## MeCp/Pt(111) adlayer, A = 1.69 nm²
rev-vdW-DF2 results
remark: not checked against measurements
adsorbate formation energy averaged over the layer, 0.6 nm⁻², with chemical potentials set by CH₄(g) and H₂(g): 4.28 eV
adsorbate formation energy averaged over the layer, 1.2 nm⁻², with chemical potentials set by CH₄(g) and H₂(g): 4.44 eV
adsorbate formation energy averaged over the layer, 1.8 nm⁻², with chemical potentials set by CH₄(g) and H₂(g): 4.49 eV
adsorbate formation energy averaged over the layer, 2.4 nm⁻², with chemical potentials set by CH₄(g) and H₂(g): 4.60 eV
adsorbate formation energy averaged over the layer, 3.0 nm⁻², with chemical potentials set by CH₄(g) and H₂(g): 5.13 eV
adsorbate formation energy averaged over the layer, 4.1 nm⁻², with chemical potentials set by CH₄(g) and H₂(g): 5.82 eV

## gas-phase dissociative ionization e⁻ + Hacac → CH3C(CH)OH + CH3CO⁺ + 2 e⁻, parent molecule: acetylacetone (enol)
PBE0-D3(BJ)//ωB97X-D3(BJ) results
0 K thermochemical threshold energy: 11.80 eV

## wurtzite AlN in which Zn replaces 2.08% of the cations and O replaces 2.08% of the anions, unstressed, disorder represented by a single Al₄₇ZnN₄₇O quasirandom cell
r2SCAN+rVV10 results
average Bader charge per Al atom: 2.50 e
average Bader charge per Zn atom: 1.10 e
average Bader charge per N atom: -2.49 e
average Bader charge per O atom: -1.73 e

## MnO₂F → MnOF + O (gas phase)
CCSD(T)//ωB97X-D3(BJ) results
remark: not checked against measurements; some of this molecule's thresholds have a large triples correction; a ground state's spin is unsure; spin-contaminated
dissociation energy at 0 K: 4.17 eV

## atomic P on the Ni-terminated δ-Ni2Si(100) surface, axes b < a < c, 1.9 P atoms/nm², most stable site
r2SCAN+rVV10 on rescaled rev-vdW-DF2 geometries results
remark: the same calculation in rev-vdW-DF2 missed its lab check on pure metals; the clean slab may be magnetic
phosphorus adsorption energy ΔE_ads referenced to PH₃(g) − 3/2 H₂(g) (negative values are exothermic): -1.51 eV

## gaseous TiF2(OH)2⁻, doublet, anion of: difluorodihydroxotitanium
ωB97X-D3(BJ) results
centre-to-ligand Ti–F distance: 1.877 angstrom
centre-to-ligand Ti–O distance: 1.921 angstrom
angle F-Ti-F: 110 deg
smallest F–Ti–O valence angle: 106 deg
widest F–Ti–O angle: 116 deg
angle O-Ti-O: 103 deg

## Al2O3 on Ga-terminated GaAs(001), As atom (bonded to 4 Ga at 2.45 to 2.46 Å; 7.6 Å into the GaAs from the interface) in a stack
r2SCAN ΔSCF on HSE06 geometries results
remark: atoms' shifts narrowly missed their lab check; one small model of the interface
E_B − ⟨E_B⟩ for As 3d (average taken inside the GaAs): 0.00 eV

## interfacial Mg in the Cu(111)/Ti-TiN(111) coincidence interface (Ti-terminated TiN), substitution at the most open Cu site, coverage one solute per 0.66 nm², 4 and 3 surface cells matched, relative rotation 30°, TiN strained -2.4% and -2.4%
DFT-r2SCAN results
remark: not checked against measurements; an idealized interface, with no sites tried inside the TiN
solute binding energy relative to a substitutional site in bulk Cu, negative if bound: 0.18 eV